Computed values

rhombohedral SrMgNiGa (space group R3m), (11$\bar{2}$0) face, slab thickness = 8.5 Å by DFT-PBEsol → surface energy 0.9 J/m2
tetragonal ordered In$_{0.5}$Al$_{0.5}$Bi (space group I$\bar{4}$2d), (110) face, slab thickness = 7.0 Å by DFT (r2SCAN) → surface energy 0.4 J/m2
WC-type ZrSe (space group P$\bar{6}$m2), (11$\bar{2}$0) face, slab thickness = 21.2 Å by DFT (r2SCAN) → surface energy 1.5 J/m2
alpha-CuAlBr$_4$, (101) face, slab thickness = 15.0 Å by PBEsol+D3(BJ) (remark: doubtful: it includes the strain energy of another functional's geometry) → surface energy 0.2 J/m2
hexagonal MnFe$_6$Ge$_6$ (space group P6/mmm), (10$\bar{1}$1) face, slab thickness = 11.3 Å by MACE-MPA-0 (machine-learned potential) → surface energy 1.3 J/m2
tetragonal Ti$_2$VGe$_2$ (space group P4/mbm), (100) face, slab thickness = 6.5 Å by r2SCAN+D3(BJ)-ATM (remark: doubtful: it includes the strain energy of another functional's geometry) → surface energy 2.4 J/m2
tetragonal Ti$_3$Fe$_4$Ga (space group P4/mmm), (110) face, slab thickness = 6.2 Å by DFT-PBEsol → surface energy 2.6 J/m2
rhombohedral ordered Ga$_{0.75}$Al$_{0.25}$P$_{0.75}$Sb$_{0.25}$ (space group R3m), (11$\bar{2}$0) face, slab thickness = 6.0 Å by DFT-PBEsol → surface energy 0.8 J/m2